Simulation summary

trigonal HfSnS₄ [#164], under biaxial strain of -1.2% in the (0001) plane by PBE+D3(BJ) -> lattice strain perpendicular to the (0001) planes 0.639 %
trigonal W₂SSeTe₂ [#156], under biaxial strain of -1.5% in the (0001) plane by r2SCAN+D3(BJ) -> lattice strain perpendicular to the (0001) planes 0.634 %
trigonal TiPtSe₂Te₂ [#156], under biaxial strain of +0.75% in the (0001) plane by PBE+D3(BJ) -> lattice strain perpendicular to the (0001) planes -0.740 %
rhombohedral In₂Al₃As₅ [#160], under biaxial strain of -4.5% in the (0001) plane by PBEsol -> lattice strain perpendicular to the (0001) planes 2.723 %
NiCO3 [R-3c], -0.5% biaxial strain in the (0001) plane by r²SCAN -> lattice strain perpendicular to the (0001) planes 0.499 %
Ge5Si3 [P3m1], +0.5% biaxial strain in the (0001) plane by PBE -> lattice strain perpendicular to the (0001) planes -0.145 %
InAlN2 [P3m1], -0.5% biaxial strain in the (0001) plane by PBEsol -> lattice strain perpendicular to the (0001) planes 0.289 %
rhombohedral BaSrTi₂O₆ [#160], under biaxial strain of -2% in the (0001) plane by PBEsol -> lattice strain perpendicular to the (0001) planes 0.968 %
rhombohedral In₅Cl₉ [#167], under biaxial strain of +2.4% in the (0001) plane by PBEsol -> lattice strain perpendicular to the (0001) planes -0.891 %
InAl3O6 [R32], -2% biaxial strain in the (0001) plane by PBEsol -> lattice strain perpendicular to the (0001) planes 1.276 %
MgZnGe2O6 [R3], +2% biaxial strain in the (0001) plane by PBEsol -> lattice strain perpendicular to the (0001) planes -1.259 %
hexagonal Pd₆GeSi₂ [#174], under biaxial strain of -1.5% in the (0001) plane by PBE -> lattice strain perpendicular to the (0001) planes 2.362 %
trigonal HgAs₂O₆ [#162], under biaxial strain of +1.5% in the (0001) plane by PBEsol -> lattice strain perpendicular to the (0001) planes -1.466 %
trigonal Na₆S₅O [#157], under biaxial strain of -1.5% in the (0001) plane by PBEsol -> lattice strain perpendicular to the (0001) planes 0.510 %
312 MAX phase Ti₃C₂Ge, under biaxial strain of -1.2% in the (0001) plane by PBE -> lattice strain perpendicular to the (0001) planes 0.659 %
InGa2N3 [P63mc], -1% biaxial strain in the (0001) plane by PBE -> lattice strain perpendicular to the (0001) planes 0.516 %
trigonal MoSTe [#164], under biaxial strain of -0.8% in the (0001) plane by PBE+D3(BJ) -> lattice strain perpendicular to the (0001) planes 0.308 %
Ga3AlN4 [R-3m], -0.75% biaxial strain in the (0001) plane by PBE -> lattice strain perpendicular to the (0001) planes 0.211 %
MgZn4O5 [P3m1], -1% biaxial strain in the (0001) plane by PBEsol -> lattice strain perpendicular to the (0001) planes 1.052 %
trigonal MoReS₃Se [#156], under biaxial strain of -3% in the (0001) plane by PBE+D3(BJ) -> lattice strain perpendicular to the (0001) planes 2.166 %
rhombohedral Fe₃CdSn [#160], under biaxial strain of -1.5% in the (0001) plane by PBE -> lattice strain perpendicular to the (0001) planes 0.813 %
rhombohedral WIr₃O₈ [#148], under biaxial strain of +1.2% in the (0001) plane by PBEsol -> lattice strain perpendicular to the (0001) planes -1.374 %
rhombohedral InAl₄N₅ [#166], under biaxial strain of -2.25% in the (0001) plane by PBEsol -> lattice strain perpendicular to the (0001) planes 0.599 %
rhombohedral Ge₃Si [#160], under biaxial strain of -1.5% in the (0001) plane by PBEsol -> lattice strain perpendicular to the (0001) planes 0.598 %
hexagonal TaNbC₂ [#187], under biaxial strain of -0.8% in the (0001) plane by LDA -> lattice strain perpendicular to the (0001) planes 0.328 %
Ga2S3 [R-3c], +2.4% biaxial strain in the (0001) plane by PBE -> lattice strain perpendicular to the (0001) planes -1.494 %
rhombohedral Al₂PAs [#160], under biaxial strain of +2.4% in the (0001) plane by PBEsol -> lattice strain perpendicular to the (0001) planes -1.262 %
trigonal MgZn₇O₈ [#156], under biaxial strain of -2% in the (0001) plane by PBEsol -> lattice strain perpendicular to the (0001) planes 2.015 %
PbCdSSe [R3m], +1.5% biaxial strain in the (0001) plane by r2SCAN+rVV10 -> lattice strain perpendicular to the (0001) planes -0.999 %
WSiC2 [P3m1], +2.25% biaxial strain in the (0001) plane by PBEsol -> lattice strain perpendicular to the (0001) planes -1.140 %
Al2SeS [R3m], +2.4% biaxial strain in the (0001) plane by PBE+D3(BJ) -> lattice strain perpendicular to the (0001) planes -1.368 %
rhombohedral Al₃GaO₆ [#146], under biaxial strain of +1% in the (0001) plane by PBEsol -> lattice strain perpendicular to the (0001) planes -0.562 %